First-principles data

## orthorhombic O7Ti2Zn3 (Cmc21, No. 36), 300 K
DFT-r2SCAN results
phonon frequency below which 50% of the heat is carried: 55 cm⁻¹
phonon frequency below which 90% of the heat is carried: 255 cm⁻¹

## tetragonal CrFeMgO4 (P4122, No. 91), 600 K
r²SCAN+U results
phonon frequency below which 50% of the heat is carried: 90 cm⁻¹
phonon frequency below which 90% of the heat is carried: 191 cm⁻¹